First-principles data

NaH2S(SeH) (space group P21) by rev-vdW-DF2 → calculated density 2.16 g/cm3, energy relative to the most stable decomposition products 41 meV per atom
RbNbSeS2 (space group Cc) by r2SCAN+rVV10 → calculated density 3.95 g/cm3, cohesive energy per atom 4.52 eV per atom
Rh2FeGa (space group Fm-3m) by r2SCAN → calculated density 10.25 g/cm3, cohesive energy per atom 5.14 eV per atom, electronic density of states at the Fermi level N(E_F) 0.979 per eV per atom
CsBeNbO4 (space group P2_1) by r2SCAN → calculated density 4.31 g/cm3, cohesive energy per atom 5.92 eV per atom